When Mg2Rh5GeB2 (space group P4/mbm, No. 127) (at the r2SCAN equilibrium geometry) is calculated with r²SCAN + Boltzmann transport with a constant relaxation time (remark: this method missed its lab check on Hall coefficients for a constant mean free path), the low-field Hall coefficient R0 for H ∥ a at T = 295 K is 11.2 ×10⁻¹⁰ m³/C, the low-field ordinary Hall coeff. (295 K, B ∥ c, n-type negative) is 7.21 ×10⁻¹⁰ m³/C and the directionally averaged low-field Hall coefficient R0 at T = 295 K is 9.90 ×10⁻¹⁰ m³/C.

We ran transition-state theory on optB88-vdW//r²SCAN+rVV10 on the reaction O-H* + MoO2Cl2 → O-MoO2Cl* + HCl at a full inhibitor layer of bis(dimethylamino)dimethylsilane (bound by SiMe2(NMe2)2 + H* → SiC4H12N* + C2H7N; 2.1 per nm²), less one molecule per cell, on a-SiO2 with a surface OH coverage of 4.1 per nm² (supercell area 1.45 nm², p_gas = 10 Pa) (remark: not checked against measurements; a higher saddle may lie on the way; an unconfirmed saddle; one patch of a glass that a learned potential made; the reference layer relaxed to a lower form; the slab has a lower form; with estimated vibrations) and found that its Ea(from adsorbed state, 400 °C) in the Arrhenius rate law is 0.80 eV, its log10 of the surface reaction rate constant relative to the adsorbed state, k in s⁻¹, T = 400 °C is 7.3, its log10 of the reverse rate constant in s⁻¹ at 400 °C is 11.4 and its log10 of the reactive sticking probability at 400 °C is -5.4.